formula; space group; case; functional; calculated energy band gap [eV]
IrCo2Ni; P-6m2; (11-20) surface, 5.2 Å thick film; r²SCAN; 0.00
KAuC2; P4/mmm; (110) surface, 12.0 Å thick film; TPSS; 2.12
Sc3HfPd4; R-3m; (11-20) surface, 11.6 Å thick film; r²SCAN; 0.00
AuBi; -; slab model of the (001) surface, approximately 12 Å thick, with Ag on the outermost Au sites; HSE12s+SOC; 0.00